Calculated properties

[B2GP-PLYP-D3(BJ)//ωB97X-D3(BJ)] gas-phase dissociative electron attachment e⁻ + Si(CH2tBu)F3 → SiF3 + CH2tBu⁻ (remark: not checked against measurements): 0 K thermochemical limit for the reaction = 4.12 eV
[ωB97M-V//ωB97X-D3(BJ)] gas-phase dissociative ionization e⁻ + BMe2(NMe2) → BMe2 + NMe2⁺ + 2 e⁻ (remark: not checked against measurements; a ground state's spin is unsure; the ion is taken intact, though it has a lower isomer): 0 K thermochemical limit for the reaction = 14.13 eV
[ωB97M-V//ωB97X-D3(BJ)] the gas-phase dissociative ionization e⁻ + GaCl2(StBu) → GaCl(StBu)⁺ + Cl + 2 e⁻ (remark: not checked against measurements): 0 K thermochemical limit for the reaction = 11.21 eV
[r2SCAN-D4//ωB97X-D3(BJ)] gas-phase dissociative electron attachment e⁻ + HfCp2(OH)2 → HfCp2(OH)⁻ + OH (remark: not checked against measurements): 0 K thermochemical limit for the reaction = 4.71 eV
[ωB97M-V//ωB97X-D3(BJ)] gas-phase dissociative electron attachment e⁻ + SiMe3(CH2Ph) → SiMe3⁻ + CH2Ph (remark: not checked against measurements): 0 K thermochemical limit for the reaction = 2.62 eV
[ωB97M-V//ωB97X-D3(BJ)] Cl-atom loss on electron ionization of gaseous HfClBr (products: HfBr⁺ + Cl + 2 e⁻) (remark: not checked against measurements; spin-contaminated): 0 K thermochemical limit for the reaction = 12.23 eV
[B2GP-PLYP-D3(BJ)//ωB97X-D3(BJ)] gas-phase dissociative ionization e⁻ + WCp(CO)2 → WCp(CO)⁺ + CO + 2 e⁻ (remark: not checked against measurements; a ground state's spin is unsure): 0 K thermochemical limit for the reaction = 8.99 eV
[PBE0-D3(BJ)//ωB97X-D3(BJ)] dissociative ionization of gaseous ScCl3(PH3) into ScCl2(PH3) + Cl⁺ + 2 e⁻ by electron impact (remark: not checked against measurements): 0 K thermochemical limit for the reaction = 18.14 eV